Simulation summary

compound	space group	case	method	remark	result
Ta(NH2)(HF)F4 adsorbed on the nitrogen-terminated (10-11) face of epsilon-phase TaN	-	-	RPBE//rev-vdW-DF2	the same calculation in rev-vdW-DF2 missed its lab check; some starts fell apart, so it may be short-lived	energy of formation from Ta(s), HF(g), NH3(g) and H2(g) -6.82 eV
Cu_Al in Al(111) (site depth 4.7 Å)	-	-	BEEF-vdW on rescaled rev-vdW-DF2 geometries	the same calculation in rev-vdW-DF2 missed its lab check on pure metals	substitution energy of Cu for Al relative to bulk Cu and bulk Al -0.10 eV
aminated m-HfO2(001) (3.8 μ-NH2/nm², 3.8 μ-OH/nm²) + 1.9 adsorbed HCl/nm²	-	surface area of 1.05 nm² per cell	rev-vdW-DF2//r2SCAN+rVV10	a rebuilt layer, which a real surface needn't reach; the starting surface has a lower form	ΔV_vac relative to the unmodified surface, referenced to the bulk-like potential in the slab interior -0.58 eV
S at the Σ5 (210)[001] symmetric tilt grain boundary in fcc Ir	-	substituting for Ir, 6.05 solute atoms per nm²	DFT-r2SCAN	-	closest S-Ir approach 2.25 angstrom; Bader-analysis charge state of the sulfur solute (negative = electrons gained) -0.26 e; change in grain boundary normal expansion with respect to the clean boundary -0.16 angstrom
O on N's site in a stack of amorphous HfO2 between TaN(001) electrodes with 4.8 more O per nm²	-	6-fold Ta-coordinated site in the electrode, 4.4 Å from interface 1, 8.0×10¹³ cm⁻²	DFT-r2SCAN	one site in one model; only its sign was checked against measurements	electron injection barrier shift (positive = EWF increase) 0.00 eV
alpha-Al2O3	R-3c, rhombohedral	O_i–O_i pair, charge -1, spin 1/2, about C1 symmetry, nucleus: O with 4 Al at 1.83 to 1.99 Å, 2.29 Å from the atom with the most spin	DFT-HSE06	this charge is never the stable one	p contribution to the site's PAW-sphere spin magnetisation 0.014 electrons
amorphous InGaZnO4 (cooled at 270 K/ps)	-	96 O atoms, defect-free, quenched sample 4	r2SCAN with semicore states	such values missed their lab check; a learned potential made the glass	mean absolute ¹⁷O quadrupolar coupling constant C_Q over all sites 3.50 MHz; mean absolute ¹⁷O quadrupolar coupling constant C_Q over the 40 sites coordinated by 3 metal atoms 4.83 MHz; mean absolute ¹⁷O quadrupolar coupling constant C_Q over the 55 sites coordinated by 4 metal atoms 2.56 MHz
reaction Ru(CH2CHCH2)(CH2CCH2)(cod)* → Ru(CH2CHCH2)(cod)* + CH2CCH2* on Ru(0001)	-	cod: 1,5-cyclooctadiene	harmonic transition-state theory on optB88-vdW//rev-vdW-DF2	the same calculation in rev-vdW-DF2 missed its lab check on barriers; the barrier may be far too high, as the path may not begin at the reactant's lowest pose	300 °C reverse rate constant per site at unit coverages, log10(k/s⁻¹) 4.6
beta-Si3N4	-	Fe_Si, charge 0, spin 2, about Cs symmetry, nucleus: Si with 4 N at 1.73 to 1.74 Å, 3.02 Å from the atom with the most spin	DD-PBE0 on HSE06 geometries	the ground state is unsure; the isotropic part lacks core polarization	Fermi-contact hyperfine coupling a for silicon-29 -2.78 MHz; ²⁹Si anisotropic hyperfine parameter b (with A∥ = a + 2b) -0.69 MHz
gas-phase dissociative electron attachment e⁻ + GeMe3(NH2) → GeMe3 + NH2⁻	-	-	CCSD(T)//ωB97X-D3(BJ)	not checked against measurements	thermochemical onset at 0 K 3.13 eV
rutile cell of 8 TiO2 formula units with 1 Ti replaced with Y and 1 Li inserted interstitially	-	lowest-energy configuration found, relaxed to zero stress, space group P1, parent rutile axes with a ≤ b	DFT-PBEsol	not checked against measurements	lattice constant a 4.743 angstrom; b-axis lattice constant 4.880 angstrom; cell length c 2.984 angstrom; formula unit volume Vfu 34.40 Å^3; maximum angular distortion of the unit cell from 90° 5.0 degrees
the aqueous cleavage of the B-O bond of B(OH)2-OSi(OH)3 (a cluster model of borosilicate glass) by F⁻	-	3 further explicit waters, etchant at 1 mol/L, an alternative to the lowest path found, associative path	DLPNO-CCSD(T)/CBS//B3LYP-D4 plus ωB97M-V/SMD solvation	this method missed its lab check	largest free energy barrier at 25 °C measured from the reactants or any preceding minimum 80.0 kJ mol⁻¹
gas-phase reaction e + PCl → Cl⁺ + P + 2e	-	-	ωB97M-V//ωB97X-D3(BJ)	not checked against measurements	thermochemical onset at 0 K 16.42 eV
gaseous [AlMe2Et]2	-	-	PBE0-D3(BJ)	-	molecular dipole moment 0.26 D; energy of the highest-lying occupied molecular orbital -7.08 eV; theoretical E_LUMO − E_HOMO 6.71 eV; E_ZPE 719.4 kJ mol⁻¹; standard entropy S° at 298 K 558 J/(mol K); harmonic wavenumber of the most intense infrared absorption 773 cm^-1
TiO2/SnO2 superlattice (rutile phase, (101) stacking)	-	repeating sequence of 2 then 1 cation planes, unstressed cell	DFT (LDA)	not checked against measurements; the rutile cell can't hold a distortion that may lower it	excess energy over the rutile end members, 0.667 TiO2 + 0.333 SnO2 79.8 meV per formula unit
amorphous In-Ga-Zn-O (In:Ga:Zn = 2:1:2)	-	O atom (bonded to 3 In; 3.94 Å from the defect) at interstitial H (charge +1; as a hydroxyl; nearest metals Ga at 2.4 Å, In at 2.4 Å, In at 2.7 Å, Zn at 2.8 Å and Zn at 3.0 Å)	LAK on r2SCAN geometries	such values missed their lab check; a learned potential made the glass	C_Q (e²qQ/h) of ¹⁷O 4.41 MHz